{"compound": "BiCuSn", "space_group": "No. 216", "system": "at 3 GPa", "method": "r2SCAN", "cell volume per atom [A^3/atom]": 23.3}